Computed values

SrCaZnP2 (Cmc21); HSE06+SOC; undoped conductivity σ along lattice vector a divided by scattering time τ at 600 K 0.00076 ×10¹⁸ per Ω m s; undoped conductivity σ along lattice vector a divided by scattering time τ at 900 K 0.031 ×10¹⁸ per Ω m s; intrinsic electrical conductivity in the b direction divided by the relaxation time at 600 K 8.8e-05 ×10¹⁸ per Ω m s; intrinsic electrical conductivity in the b direction divided by the relaxation time at 900 K 0.0032 ×10¹⁸ per Ω m s; intrinsic σ/τ along c at 600 K 0.00035 ×10¹⁸ per Ω m s; intrinsic σ/τ along c at 900 K 0.015 ×10¹⁸ per Ω m s
Ag2CdSiTe3Se (Cm, No. 8), hole transport; r2SCAN+SOC (remark: The undoped crystal's own electrons and holes change the coefficient by 10 μV/K or more up to 10¹⁸ per cm³ at 600 K and up to 10¹⁹ at 900 K, and the second set's often at heavier doping and lower temperature too. Those values hang on the gap, and on giving electrons and holes the same relaxation time. r2SCAN usually makes a gap too narrow. HSE06 gives these bands a gap of 1.01 eV); maximum PF/τ at 300 K 12 ×10¹⁰ W/(m K² s); maximum PF/τ at 600 K 32 ×10¹⁰ W/(m K² s); maximum PF/τ at 900 K 48 ×10¹⁰ W/(m K² s)
RbTmS2 (R-3m, No. 166); r2SCAN+rVV10; lattice vibrational free energy at 50 K 30 meV atom⁻¹; lattice vibrational free energy at 100 K 25 meV atom⁻¹; lattice vibrational free energy at 200 K 4 meV atom⁻¹; lattice vibrational free energy at 298 K -27 meV atom⁻¹; lattice vibrational free energy at 600 K -167 meV atom⁻¹; lattice vibrational free energy at 1000 K -412 meV atom⁻¹
PtS2 (R-3m, No. 166), at 600 K; r2SCAN+rVV10; frequency ω at which the normalized cumulative κL reaches 50% 83 1/cm; frequency ω at which the normalized cumulative κL reaches 90% 136 1/cm